First-principles data

When a Zn atom (bonded to 3 O; to 4 O without the defect; 2.35 Å from the defect) at an O vacancy with one H 2.3 Å away (charge -1; as H on metal; the missing O was bonded to 1 In and 4 Zn; the metals nearest to the vacant site are Zn at 1.5 Å, Zn at 1.7 Å, Zn at 2.0 Å, Zn at 2.4 Å and In at 2.4 Å) in a-InZnO (In:Zn = 1:5) is calculated with r2SCAN (remark: such values missed their lab check; a learned potential made the glass; it may ionize in a larger cell; metals trap two of the electrons, and in HSE06 such forms are almost never as stable as charge +1), the QCC C_Q for Zn-67 is 32.3 MHz and the η (EFG) is 0.63.

We ran r2SCAN on a Zn atom (bonded to 4 O at 1.95 to 1.98 Å) in a-GaZnO (Ga:Zn = 1:5) (non-defective cell, melt-quench realization 4) (remark: such values missed their lab check; a learned potential made the glass) and found that its QCC C_Q for Zn-67 is 14.4 MHz and its η (EFG) is 0.64.

We ran LAK on r²SCAN geometries on a Zn atom (bonded to 4 O; 2.97 Å from the defect) at an O vacancy holding one H (charge -1; as H on metal; the missing O was bonded to 2 In and 2 Zn; nearest metals Zn at 2.1 Å, In at 2.2 Å, In at 2.3 Å, Zn at 2.8 Å and Zn at 3.0 Å) in a-InZnO (In:Zn = 1:3) (remark: such values missed their lab check; a learned potential made the glass; it may ionize in a larger cell; metals trap two of the electrons, and in HSE06 such forms are almost never as stable as charge +1) and found that its QCC C_Q for Zn-67 is -19.9 MHz.

When a Zn atom (with a share of the trapped electrons; neighbours O at 1.92, 2.04 and 2.36 Å; nearest metal Zn at 2.43 Å; 1.55 Å from the defect) at an O vacancy with one H 2.4 Å away (charge -1; as H on metal; the missing O was bonded to 1 In and 2 Zn; the metals nearest to the vacant site are Zn at 1.5 Å, Zn at 1.6 Å, In at 2.4 Å, Zn at 2.8 Å and Zn at 2.9 Å) in a-In–Ga–Zn–O with cation ratio In:Ga:Zn = 5:1:6 is calculated with LAK on r²SCAN geometries (remark: such values missed their lab check; a learned potential made the glass; it may ionize in a larger cell; metals trap two of the electrons, and in HSE06 such forms are almost never as stable as charge +1), the QCC C_Q for Zn-67 is 34.3 MHz and the η (EFG) is 0.68.

We ran HSE06 on r²SCAN geometries on a Zn atom (bonded to 4 O; 3.69 Å from the defect) at an O vacancy (charge +2; the missing O was bonded to 1 Ga and 3 Zn; nearest metals Zn at 2.5 Å, Zn at 2.7 Å, Zn at 2.8 Å, Zn at 2.9 Å and Ga at 3.0 Å) in a-GaZnO (Ga:Zn = 1:2) (remark: such values missed their lab check; a learned potential made the glass; includes a lasting rearrangement of the glass; the sign means little, as η is near 1) and found that its QCC C_Q for Zn-67 is -25.6 MHz.

When a Zn atom (bonded to 4 O at 1.92 to 2.07 Å) in amorphous In-Ga-Zn oxide (In:Ga:Zn = 2:1:2) (defect-free, quenched sample 6) is calculated with HSE06 on r²SCAN geometries (remark: such values missed their lab check; a learned potential made the glass), the QCC C_Q for Zn-67 is -17.2 MHz.

We ran HSE06 on r²SCAN geometries on a Zn atom (bonded to 5 O; to 4 O without the defect; 3.67 Å from the defect) at interstitial H (charge -1; as H on metal; nearest metals In at 1.8 Å, Ga at 1.9 Å, In at 2.5 Å, Zn at 2.6 Å and In at 3.2 Å) in a-In–Ga–Zn–O with cation ratio In:Ga:Zn = 2:3:1 (remark: such values missed their lab check; a learned potential made the glass; usually not the lowest form at this charge) and found that its QCC C_Q for Zn-67 is 19.7 MHz.

When a Zn atom (bonded to 3 O; to 4 O without the defect; 3.92 Å from the defect) at an O vacancy holding one H (charge -1; as H on metal; the missing O was bonded to 3 Zn; nearest metals Zn at 1.7 Å, Zn at 1.7 Å, Zn at 2.8 Å, Zn at 3.1 Å and In at 3.1 Å) in a-InZnO (In:Zn = 1:2) is calculated with r2SCAN (remark: such values missed their lab check; a learned potential made the glass; it may ionize in a larger cell; metals trap two of the electrons, and in HSE06 such forms are almost never as stable as charge +1; includes a lasting rearrangement of the glass), the QCC C_Q for Zn-67 is 50.6 MHz and the η (EFG) is 0.54.

When a Zn atom (bonded to 4 O; 2.57 Å from the defect) at interstitial H (charge +1; as a hydroxyl; nearest metals Ga at 2.4 Å, Zn at 2.6 Å, Zn at 2.6 Å, Ga at 2.8 Å and Zn at 3.1 Å) in a-In–Ga–Zn–O with cation ratio In:Ga:Zn = 1:3:6 is calculated with LAK on r²SCAN geometries (remark: such values missed their lab check; a learned potential made the glass), the QCC C_Q for Zn-67 is 22.3 MHz.

We ran r2SCAN on a Zn atom (bonded to 4 O; to 6 O without the defect; 3.34 Å from the defect) at interstitial H (charge -1; as a hydroxyl; nearest metals Zn at 2.3 Å, Zn at 2.4 Å, Ga at 2.6 Å, Zn at 2.9 Å and Ga at 2.9 Å) in a-GaZnO (Ga:Zn = 1:1) (remark: such values missed their lab check; a learned potential made the glass; metals trap two of the electrons; includes a lasting rearrangement of the glass) and found that its QCC C_Q for Zn-67 is -14.7 MHz and its η (EFG) is 0.86.

When a Zn atom (bonded to 4 O; 3.20 Å from the defect) at an O vacancy with one H 2.8 Å away (charge -1; as H on metal; the missing O was bonded to 3 In; the metals nearest to the vacant site are In at 1.4 Å, Zn at 2.0 Å, Zn at 2.4 Å, In at 2.5 Å and Zn at 3.2 Å) in a-InZnO (In:Zn = 2:1) is calculated with LAK on r²SCAN geometries (remark: such values missed their lab check; a learned potential made the glass; the structure isn't a minimum in HSE06; it may ionize in a larger cell; metals trap two of the electrons, and in HSE06 such forms are almost never as stable as charge +1), the QCC C_Q for Zn-67 is 14.2 MHz.

When a Zn atom (bonded to 5 O; to 4 O without the defect; 2.62 Å from the defect) (the higher in coupling of 2 such) at interstitial H (charge +1; as a hydroxyl; nearest metals Ga at 2.3 Å, Zn at 2.6 Å, Zn at 2.6 Å, Ga at 3.0 Å and Zn at 3.3 Å) in amorphous Ga-Zn oxide (Ga:Zn = 2:1) is calculated with r2SCAN (remark: such values missed their lab check; a learned potential made the glass), the QCC C_Q for Zn-67 is 33.6 MHz and the η (EFG) is 0.67.

When a Zn atom (bonded to 4 O; 2.73 Å from the defect) at an O vacancy (charge +2; the missing O was bonded to 2 Ga and 1 Zn; nearest metals Ga at 1.4 Å, Zn at 2.2 Å, Ga at 2.5 Å, Zn at 2.7 Å and Zn at 2.8 Å) in a-In–Ga–Zn–O with cation ratio In:Ga:Zn = 2:1:3 is calculated with LAK on r²SCAN geometries (remark: such values missed their lab check; a learned potential made the glass; includes a lasting rearrangement of the glass), the QCC C_Q for Zn-67 is -15.6 MHz.

We ran r2SCAN on a Zn atom (bonded to 5 O; 3.30 Å from the defect) at interstitial H (charge -1; as a hydroxyl; nearest metals Ga at 2.4 Å, Ga at 2.4 Å, Zn at 2.6 Å, Ga at 3.2 Å and Ga at 3.3 Å) in amorphous phase of InGaZnO4 (3 K/ps quench) (remark: such values missed their lab check; a learned potential made the glass; it may ionize in a larger cell; metals trap two of the electrons, and in HSE06 such forms are almost never as stable as charge +1) and found that its QCC C_Q for Zn-67 is 13.4 MHz and its η (EFG) is 0.88.

We ran HSE06 on r²SCAN geometries on a Zn atom (bonded to 5 O at 1.97 to 2.10 Å) in a-In–Ga–Zn–O with cation ratio In:Ga:Zn = 1:4:1 (non-defective cell, melt-quench realization 7) (remark: such values missed their lab check; a learned potential made the glass) and found that its QCC C_Q for Zn-67 is 10.6 MHz.

When a Zn atom (bonded to 4 O; 3.08 Å from the defect) at an O vacancy with one H 4.0 Å away (charge +1; as H on metal; the missing O was bonded to 3 Ga; the metals nearest to the vacant site are Ga at 1.7 Å, Ga at 2.1 Å, Ga at 2.4 Å, Ga at 3.0 Å and Ga at 3.4 Å) in a-GaZnO (Ga:Zn = 5:1) is calculated with LAK on r²SCAN geometries (remark: such values missed their lab check; a learned potential made the glass; includes a lasting rearrangement of the glass), the QCC C_Q for Zn-67 is -13.3 MHz.

When a Zn atom (bonded to 5 O; 3.54 Å from the defect) at an O vacancy holding one H (charge +1; as H on metal; the missing O was bonded to 1 In and 2 Ga; nearest metals Ga at 1.7 Å, In at 2.7 Å, Ga at 2.9 Å, Ga at 3.0 Å and Zn at 3.1 Å) in a-In–Ga–Zn–O with cation ratio In:Ga:Zn = 1:2:1 is calculated with r2SCAN (remark: such values missed their lab check; a learned potential made the glass), the QCC C_Q for Zn-67 is 15.6 MHz and the η (EFG) is 0.69.

We ran r2SCAN on a Zn atom (bonded to 5 O; 3.90 Å from the defect) at an O vacancy (charge +2; the missing O was bonded to 2 In and 2 Zn; nearest metals Zn at 1.8 Å, Zn at 2.0 Å, In at 2.4 Å, In at 2.4 Å and Ga at 3.1 Å) in a-In–Ga–Zn–O with cation ratio In:Ga:Zn = 5:1:3 (remark: such values missed their lab check; a learned potential made the glass; includes a lasting rearrangement of the glass) and found that its QCC C_Q for Zn-67 is 18.1 MHz and its η (EFG) is 0.46.

We ran HSE06 on r²SCAN geometries on a Zn atom (bonded to 4 O at 1.95 to 1.99 Å) in a-In–Ga–Zn–O with cation ratio In:Ga:Zn = 1:1:4 (non-defective cell, melt-quench realization 5) (remark: such values missed their lab check; a learned potential made the glass) and found that its QCC C_Q for Zn-67 is 17.4 MHz.

When a Zn atom (bonded to 4 O; 3.42 Å from the defect) at an O vacancy holding two H (charge 0; as two H on metals; the missing O was bonded to 3 In; nearest metals In at 1.9 Å, In at 2.3 Å, In at 2.4 Å, Zn at 3.2 Å and Zn at 3.3 Å) in a-InZnO (In:Zn = 1:1) is calculated with r2SCAN (remark: such values missed their lab check; a learned potential made the glass; includes a lasting rearrangement of the glass), the QCC C_Q for Zn-67 is 13.5 MHz and the η (EFG) is 0.06.

When a Zn atom (bonded to 5 O; to 4 O without the defect; 2.27 Å from the defect) at interstitial H (charge +1; as a hydroxyl; nearest metals Zn at 2.3 Å, Ga at 2.4 Å, In at 2.6 Å, Ga at 3.0 Å and In at 3.0 Å) in a-In–Ga–Zn–O with cation ratio In:Ga:Zn = 3:2:1 is calculated with HSE06 on r²SCAN geometries (remark: such values missed their lab check; a learned potential made the glass), the QCC C_Q for Zn-67 is -12.0 MHz.

We ran r2SCAN on a Zn atom (bonded to 4 O; 2.92 Å from the defect) at interstitial H (charge +1; as a hydroxyl; nearest metals In at 2.7 Å, In at 2.8 Å, Zn at 2.9 Å, Zn at 2.9 Å and Ga at 3.1 Å) in a-In–Ga–Zn–O with cation ratio In:Ga:Zn = 1:1:2 (remark: such values missed their lab check; a learned potential made the glass) and found that its QCC C_Q for Zn-67 is -26.6 MHz and its η (EFG) is 0.73.